According to r2SCAN with half a core hole, an O atom (of a hydroxyl; neighbours In at 2.12 Å (which has 5 O), In at 2.40 Å (5 O); H at 0.979 Å; 0.98 Å from the defect) at interstitial H (charge +1; as a hydroxyl; nearest metals In at 2.6 Å, In at 2.6 Å, In at 3.0 Å, Ga at 3.0 Å and Zn at 3.3 Å) in low-density non-crystalline InGaZnO₄ (mass density 4.75 g/cm³) (remark: such values missed their lab check; a learned potential made the glass) has a shift of the onset of the O K-edge absorption (relative to the same atom without the defect) of 1.71 eV and a shift of the centroid of the O K-edge absorption (relative to the same atom without the defect) of 1.11 eV.